Computed values

Compound, Case, Theory, Remark, Result
the aqueous cleavage of the Si-O bond of Si(OSiH3)2(O⁻)-OSiH3 (a cluster model of SiO2 in an alkali) by HF2⁻, "3 further explicit waters, etchant at 1 mol/L, associative path", PBE0-D3(BJ)/SMD//B3LYP-D4, this method missed its lab check; continuum solvation is poor at so high a charge, "ΔG of the reactant complex vs. separated reactants (25 °C) 0.5 kJ/mol; activation free energy from the separated reactants to the first transition state (Si–F bond formation) at 25 °C 25.8 kJ/mol; Gibbs free energy of the intermediate (adduct) relative to the separated reactants at 25 °C 2.9 kJ/mol; relative free energy of TS2 at 25 °C (Si-O cleavage, separated reactants taken as zero) 50.6 kJ/mol; Gibbs free energy change from the separated reactants to the product complex at 25 °C 7.9 kJ/mol"
the aqueous cleavage of the Hf-O bond of Hf(OH)3-OHf(OH)3 (a cluster model of HfO2) by H3PO4, "no further explicit waters, etchant at 1 mol/L, a path on which the metal first binds the new group", ωB97M-V/SMD//B3LYP-D4, "this method missed its lab check; includes the metal's uptake of water; the metal may hold too few waters; forms with a further bridge, which can be much lower, were left out", "ΔG of the reactant complex vs. separated reactants (25 °C) -19.4 kJ/mol; ΔG(INT1) at 25 °C relative to separated reactants (scissile bond intact, incoming non-water ligand coordinated to the metal) -29.4 kJ/mol; ΔG(IM2) relative to isolated reactants (bond unbroken, new metal-bound group other than H₂O, T = 25 °C) -79.9 kJ/mol; Gibbs free energy of the third intermediate (bond intact, new non-water ligand on the metal) relative to the separated reactants at 25 °C -58.1 kJ/mol; ΔG(TS4) vs. separated reactants (Hf-O formation, 25 °C) -44.4 kJ/mol; Int4 free energy relative to the separate reactants at 25 °C (bond whole, new non-water group on the metal) -86.9 kJ/mol"
Si-Si bond-breaking attack of OH⁻(aq) on the SiH₂(SiH₃)-SiH₃ cluster model of silicon, "2 additional explicit H₂O, etchant at 1 mol L⁻¹, associative reaction path", LC-ωPBE-D3(BJ)/SMD//B3LYP-D4, this method missed its lab check, "ΔG of the reactant complex vs. separated reactants (25 °C) 31.8 kJ/mol; activation free energy from the separated reactants to the first transition state (Si–O bond formation) at 25 °C 42.8 kJ/mol; free energy of intermediate 1 (adduct) at 25 °C with respect to the separated reactants 29.7 kJ/mol; relative Gibbs energy of TS2 (Si-Si cleavage, 25 °C, separated reactants = 0) 54.4 kJ/mol; second-intermediate free energy referenced to the free reactants (bond broken, entering group bonded to the centre, 25 °C) 41.9 kJ/mol; Gibbs free energy of TS3 (H transfer) relative to the separated reactants at 25 °C 41.7 kJ/mol"
the aqueous cleavage of the Si-N bond of Si(OSiH3)(NH2)2-NHSiH3 (a cluster model of silicon oxynitride) by F⁻ with NH4⁺, "3 further explicit waters, etchant at 1 mol/L, its parts already together, associative path", LC-ωPBE-D3(BJ)/SMD//B3LYP-D4, this method missed its lab check, "ΔG of the reactant complex vs. separated reactants (25 °C) 20.3 kJ/mol; activation free energy from the separated reactants to the first transition state (Si–F bond formation) at 25 °C 45.7 kJ/mol; free energy of intermediate 1 (adduct) at 25 °C with respect to the separated reactants 28.3 kJ/mol; G_rel of the 2nd TS (H transfer, 25 °C, reference: reactants at infinite separation) 43.3 kJ/mol; ΔG(separated reactants → adduct Int2) at 25 °C 24.2 kJ/mol; Gibbs free energy of TS3 (Si-N bond cleavage) relative to the separated reactants at 25 °C 36.2 kJ/mol"
the aqueous cleavage of the Si-N bond of Si(NH2)2(OH)-NHSiH3 (a cluster model of silicon nitride) by acid hydrolysis with H3O⁺, "2 further explicit waters, etchant at 1 mol/L, associative path", DLPNO-CCSD(T)/CBS//B3LYP-D4 plus ωB97M-V/SMD solvation, this method missed its lab check, ΔG of the reactant complex vs. separated reactants (25 °C) -29.9 kJ/mol; activation free energy from the separated reactants to the first transition state (Si–O bond formation) at 25 °C -10.1 kJ/mol; free energy of intermediate 1 (adduct) at 25 °C with respect to the separated reactants -20.2 kJ/mol; free energy at 25 °C of the second activated complex (3 hydrogen transfers) relative to the sum of the individual reactant free energies -5.7 kJ/mol; ΔG(separated reactants → adduct Int2) at 25 °C -79.9 kJ/mol; Gibbs free energy of the third intermediate (adduct) relative to the separated reactants at 25 °C -40.1 kJ/mol
aqueous cleavage of the Si-As bond of SiF3-AsH2 (a cluster model of arsenic-doped silicon) by water, "+3 explicit H2O, pure H2O, associative", ωB97M-V/C-PCM//B3LYP-D4, this method missed its lab check, "ΔG of the reactant complex vs. separated reactants (25 °C) 29.4 kJ/mol; free energy of intermediate 1 (adduct) at 25 °C with respect to the separated reactants 19.8 kJ/mol; ΔG(separated reactants → adduct Int2) at 25 °C 27.1 kJ/mol; ΔG of TS3 vs. separated reactants (Si-As bond breaking, 2 H transfers, 25 °C) 57.8 kJ/mol; Gibbs free energy change from the separated reactants to the product complex at 25 °C -47.1 kJ/mol"
HF-mediated Si–N bond cleavage in the SiF₃-N(SiH₃)₂ cluster model of SiN_x in water, "etchant at 1 mol/L, no additional explicit waters, associative path", ωB97M-V/SMD//B3LYP-D4, this method missed its lab check, "ΔG of the reactant complex vs. separated reactants (25 °C) 24.1 kJ/mol; relative Gibbs energy of TS1 (Si-F bond forming and H transfer, 25 °C, separated reactants taken as zero) 96.1 kJ/mol; Gibbs free energy of the intermediate (adduct) relative to the separated reactants at 25 °C -23.3 kJ/mol; relative free energy of TS2 at 25 °C (Si-N cleavage, separated reactants taken as zero) -15.9 kJ/mol; Gibbs free energy change from the separated reactants to the product complex at 25 °C -19.4 kJ/mol"
"Si–O scission (cluster: Si(OSiH₃)₂(CH₃)-OSiH₃, model for: low-k SiCOH, etchant: aq. H₃PO₄ with H₃O⁺)", "extra explicit H2O: 3, etchant: 1 mol/L, preassociated, pathway: direct, no adduct", r2SCAN-D4/SMD//B3LYP-D4, this method missed its lab check, "ΔG of the reactant complex vs. separated reactants (25 °C) 29.0 kJ/mol; transition-state free energy relative to infinitely separated reactants at 25 °C (new Si–O bond forms as old Si–O bond breaks, with 2 H transfers) 81.1 kJ/mol; Gibbs free energy change from the separated reactants to the product complex at 25 °C 37.0 kJ/mol"
the aqueous cleavage of the Si-Ge bond of SiH2(GeH3)-GeH3 (a cluster model of SiGe) by HF2⁻, "1 further explicit water, etchant at 1 mol/L, associative path", ωB97M-V/SMD//B3LYP-D4, "this method missed its lab check; with so few waters the separated reactants lie too high, so the etchant seems too reactive", ΔG of the reactant complex vs. separated reactants (25 °C) 31.2 kJ/mol; activation free energy from the separated reactants to the first transition state (Si–F bond formation) at 25 °C 68.6 kJ/mol; Gibbs free energy of the intermediate (adduct) relative to the separated reactants at 25 °C 53.9 kJ/mol; Gibbs free energy of TS2 (Si–Ge bond cleavage with 2 H transfers) relative to the separated reactants at 25 °C 96.7 kJ/mol; Gibbs free energy change from the separated reactants to the product complex at 25 °C -57.3 kJ/mol
"the aqueous cleavage of the Si-C bond of SiF3-CH=CH2 (a cluster model of a low-k film, as made or after a plasma) by OH⁻", "3 further explicit waters, etchant at 1 mol/L, associative path", ωB97M-V/SMD//B3LYP-D4, this method missed its lab check, "ΔG of the reactant complex vs. separated reactants (25 °C) 33.7 kJ/mol; free energy of intermediate 1 (adduct) at 25 °C with respect to the separated reactants -61.7 kJ/mol; ΔG of TS2 vs. separated reactants (Si–O formation, 25 °C) -21.0 kJ/mol; ΔG(separated reactants → adduct Int2) at 25 °C -22.2 kJ/mol; relative free energy of the third TS with respect to the separated reactants, Si-C scission and H transfer at 25 °C 68.3 kJ/mol; Gibbs free energy change from the separated reactants to the product complex at 25 °C -154.9 kJ/mol"
the aqueous oxidation of the Si-H bond of Si(SiH3)2F-H (a cluster model of silicon) by ClO⁻, "3 further explicit waters, etchant at 1 mol/L, multistep oxidation", PBE0-D3(BJ)/SMD//B3LYP-D4, this method missed its lab check, "ΔG of the reactant complex vs. separated reactants (25 °C) 24.2 kJ/mol; Gibbs free energy of the intermediate (adduct) relative to the separated reactants at 25 °C 2.4 kJ/mol; Gibbs energy of TS II relative to the separated reactants, H–O bond formation, Si–H bond cleavage and O–Cl bond cleavage, 25 °C 39.6 kJ/mol; Gibbs free energy change from the separated reactants to the product complex at 25 °C -389.5 kJ/mol"
"aqueous oxidation of the Si-Si bond of SiF-Si at a corner of a ten-atom cage cut from silicon and capped with H, as on a (111) face (a cluster model of silicon) by peracetic acid with HF", "3 more explicit waters, c(etchant) = 1 mol/L, etchant preassembled, oxidation in multiple steps", PBE0-D3(BJ)/SMD//B3LYP-D4, this method missed its lab check, "ΔG of the reactant complex vs. separated reactants (25 °C) 20.5 kJ/mol; free energy of activation from the separated reactants to the first transition state at 25 °C (Si–O bond formation with 3 hydrogen transfers) 69.0 kJ/mol; Gibbs free energy of the intermediate (adduct) relative to the separated reactants at 25 °C 63.6 kJ/mol; Gibbs free energy of TS2 (Si–O bond formation, Si–Si and O–O bond cleavage, 2 H transfers) relative to the separated reactants at 25 °C 76.9 kJ/mol; Gibbs free energy change from the separated reactants to the product complex at 25 °C -458.5 kJ/mol"
Si-Ge bond breaking by H2O in the water-solvated Si(GeH₃)(OH)₂-GeH₃ cluster model of SiGe, "1 extra explicit H2O, pure water, direct path, no adduct", ωB97M-V/C-PCM//B3LYP-D4, this method missed its lab check, "ΔG of the reactant complex vs. separated reactants (25 °C) 9.8 kJ/mol; relative free energy of the first TS at 25 °C (Si–O formation, Si–Ge rupture and H transfer, separated reactants taken as zero) 93.7 kJ/mol; ΔG(separated reactants → intermediate) at 25 °C, with the bond cleaved and a new substituent on the central atom 90.9 kJ/mol; G_rel of the 2nd TS (H transfer, 25 °C, reference: reactants at infinite separation) 92.6 kJ/mol; Gibbs free energy change from the separated reactants to the product complex at 25 °C -76.3 kJ/mol"
the aqueous cleavage of the Si-O bond of Si(CH2CH2CF3)(CH3)2-OSiH3 (a cluster model of a silylated oxide or low-k film) by OH⁻, "3 further explicit waters, etchant at 1 mol/L, associative path", PBE0-D3(BJ)/SMD//B3LYP-D4, this method missed its lab check, "ΔG of the reactant complex vs. separated reactants (25 °C) 34.0 kJ/mol; activation free energy from the separated reactants to the first transition state (Si–O bond formation) at 25 °C 77.8 kJ/mol; Gibbs free energy of the intermediate (adduct) relative to the separated reactants at 25 °C 73.1 kJ/mol; relative free energy of TS2 at 25 °C (Si-O cleavage, separated reactants taken as zero) 77.9 kJ/mol; Gibbs free energy change from the separated reactants to the product complex at 25 °C 4.8 kJ/mol"
"H₂O₂/HF oxidation of the Ge-H bond in the SiGe cluster model Ge(SiH₃)₃-H, in water", "microsolvated by 3 additional waters, 1 M etchant with its components preassociated, oxidation in a single step", LC-ωPBE-D3(BJ)/SMD//B3LYP-D4, this method missed its lab check, "ΔG of the reactant complex vs. separated reactants (25 °C) 24.1 kJ/mol; ΔG_TS relative to separated reactants, Ge-O formation, H-O formation, Ge-H scission, O-O scission and H transfer, 25 °C 165.0 kJ/mol; Gibbs free energy change from the separated reactants to the product complex at 25 °C -335.0 kJ/mol"
"aqueous-phase reaction SiH₃-SiH₃ + HF₂⁻ (Si–Si cleavage, Si cluster model)", "A-type (associative) path, +1 explicit H2O, 1 M etchant", DLPNO-CCSD(T)/CBS//B3LYP-D4 plus ωB97M-V/SMD solvation, "this method missed its lab check; with so few waters the separated reactants lie too high, so the etchant seems too reactive", ΔG of the reactant complex vs. separated reactants (25 °C) 32.4 kJ/mol; Gibbs free energy of the intermediate (adduct) relative to the separated reactants at 25 °C 68.6 kJ/mol; Gibbs free energy of TS2 (Si–Si cleavage with 2 H transfers) relative to the separated reactants at 25 °C 106.2 kJ/mol; Gibbs free energy change from the separated reactants to the product complex at 25 °C -78.5 kJ/mol
aqueous Si-Si bond oxidation reaction SiF₃-SiH(SiH₃)₂ + H₂O₂ (cluster model of silicon), "explicit solvation by 3 extra waters, 1 molar etchant, oxidation in more than one elementary step", LC-ωPBE-D3(BJ)/SMD//B3LYP-D4, this method missed its lab check, "ΔG of the reactant complex vs. separated reactants (25 °C) 33.5 kJ/mol; relative Gibbs energy of TS1 (Si-O bond forming and H transfer, 25 °C, separated reactants taken as zero) 34.2 kJ/mol; Gibbs free energy of the intermediate (adduct) relative to the separated reactants at 25 °C 30.2 kJ/mol; Gibbs free energy change from the separate reactants to transition state 2 (Si–O bond formation, Si–Si and O–O bond rupture, H transfer) at 25 °C 77.1 kJ/mol; Gibbs free energy change from the separated reactants to the product complex at 25 °C -496.7 kJ/mol"
Ti–N bond-breaking step in wet etching of surface-oxidized titanium nitride by aqueous HF with H₃O⁺ (TiF₃-NHTi(OH)₃ cluster), "with 3 extra waters treated explicitly, 1 mol L⁻¹ preassembled etchant, metal first coordinates the incoming group", ωB97M-V/C-PCM//B3LYP-D4, "this method missed its lab check; includes the metal's uptake of water; the metal may hold too few waters; forms with a further bridge, which can be much lower, were left out", "ΔG of the reactant complex vs. separated reactants (25 °C) -99.3 kJ/mol; activation free energy from the separated reactants to the first transition state (Ti–F bond formation) at 25 °C -78.1 kJ/mol; ΔG(INT1) at 25 °C relative to separated reactants (scissile bond intact, incoming non-water ligand coordinated to the metal) -85.6 kJ/mol; ΔG(IM2) relative to isolated reactants (bond unbroken, new metal-bound group other than H₂O, T = 25 °C) -140.6 kJ/mol; ΔG(TS3, Ti–N cleavage + H transfer) vs. separated reactants at 25 °C -105.9 kJ/mol; Gibbs free energy change from the separated reactants to the product complex at 25 °C -231.7 kJ/mol"
aqueous cleavage of the B-O bond of [BF3-OSiH3]⁻ (a cluster model of borosilicate glass) by acid hydrolysis with H3O⁺, "3 additional explicit water molecules, 1 M etchant, direct pathway without adduct formation", ωB97M-V/C-PCM//B3LYP-D4, this method missed its lab check, "ΔG of the reactant complex vs. separated reactants (25 °C) 15.0 kJ/mol; ΔG_TS (relative to separated reactants, B-O formation, B-O cleavage, H transfer, T = 25 °C) 86.1 kJ/mol; Gibbs free energy change from the separated reactants to the product complex at 25 °C 17.3 kJ/mol"
Si–O bond cleavage in SiF₃-OSiH₃ (a cluster model of SiO₂) by OH⁻ in aqueous solution, "A-type (associative) path, +1 explicit H2O, 1 M etchant", r2SCAN-D4/SMD//B3LYP-D4, "this method missed its lab check; with so few waters the separated reactants lie too high, so the etchant seems too reactive", ΔG of the reactant complex vs. separated reactants (25 °C) 25.3 kJ/mol; Gibbs free energy of the intermediate (adduct) relative to the separated reactants at 25 °C -108.3 kJ/mol; G(TS2) − G(separated reactants) for Si–O bond breaking with H transfer at 25 °C -31.1 kJ/mol; Gibbs free energy change from the separated reactants to the product complex at 25 °C -98.6 kJ/mol
the aqueous oxidation of the Si-H bond of SiH2(CH3)-H (a cluster model of hydrogen-rich SiC or SiCO) by peracetic acid, "3 further explicit waters, etchant at 1 mol/L, multistep oxidation", ωB97M-V/C-PCM//B3LYP-D4, this method missed its lab check, "ΔG of the reactant complex vs. separated reactants (25 °C) 29.8 kJ/mol; activation free energy from the separated reactants to the first transition state (Si–O bond formation) at 25 °C 146.5 kJ/mol; Gibbs free energy of the intermediate (adduct) relative to the separated reactants at 25 °C 131.6 kJ/mol; TS2 free energy relative to the sum of the isolated reactants (H-O forms as Si-H and O-O break with H transfer, T = 25 °C) 155.4 kJ/mol; Gibbs free energy change from the separated reactants to the product complex at 25 °C -403.8 kJ/mol"
Si–N bond cleavage in SiF₃-NHCH₃ (a cluster model of SiCN) by OH⁻ in aqueous solution, "3 additional explicit H₂O, etchant at 1 mol L⁻¹, associative reaction path", DLPNO-CCSD(T)/CBS//B3LYP-D4 plus ωB97M-V/SMD solvation, this method missed its lab check, ΔG of the reactant complex vs. separated reactants (25 °C) 39.1 kJ/mol; activation free energy from the separated reactants to the first transition state (Si–O bond formation) at 25 °C 41.8 kJ/mol; free energy of intermediate 1 (adduct) at 25 °C with respect to the separated reactants 22.8 kJ/mol; ΔG(separated reactants → adduct Int2) at 25 °C -63.9 kJ/mol; Gibbs energy ΔG of transition state 3 (involving 3 hydrogen transfers) at 25 °C referenced to the reactants at infinite separation -19.9 kJ/mol; Gibbs free energy of the third intermediate (adduct) relative to the separated reactants at 25 °C -72.9 kJ/mol
"aqueous oxidation of the SiH(OH)-Si back bond at an edge site of an H-capped Si10 cluster modelling silicon (100), by H₂O₂ with F⁻", "3 more explicit waters, c(etchant) = 1 mol/L, etchant preassembled, oxidation in multiple steps", LC-ωPBE-D3(BJ)/SMD//B3LYP-D4, this method missed its lab check, "ΔG of the reactant complex vs. separated reactants (25 °C) 6.9 kJ/mol; free energy of activation from the separated reactants to the first transition state at 25 °C (Si–O bond formation with 2 hydrogen transfers) 63.1 kJ/mol; Gibbs free energy of the intermediate (adduct) relative to the separated reactants at 25 °C 58.4 kJ/mol; Gibbs free energy of TS2 (Si–O bond formation, Si–Si and O–O bond cleavage, 2 H transfers) relative to the separated reactants at 25 °C 79.2 kJ/mol; Gibbs free energy change from the separated reactants to the product complex at 25 °C -478.5 kJ/mol"
breaking of the Si-N bond by F⁻(aq) in silicon nitride modeled as the cluster SiF₃-NHSi(OH)₃, "3 additional explicit H₂O, etchant at 1 mol L⁻¹, associative reaction path", PBE0-D3(BJ)/SMD//B3LYP-D4, this method missed its lab check, "ΔG of the reactant complex vs. separated reactants (25 °C) 4.8 kJ/mol; activation free energy from the separated reactants to the first transition state (Si–F bond formation) at 25 °C 15.8 kJ/mol; free energy of intermediate 1 (adduct) at 25 °C with respect to the separated reactants -33.1 kJ/mol; ΔG of TS2 vs. separated reactants (Si–O formation, 25 °C) 6.4 kJ/mol; ΔG(separated reactants → adduct Int2) at 25 °C 3.6 kJ/mol; Gibbs energy ΔG of transition state 3 (involving 2 hydrogen transfers) at 25 °C referenced to the reactants at infinite separation 11.1 kJ/mol"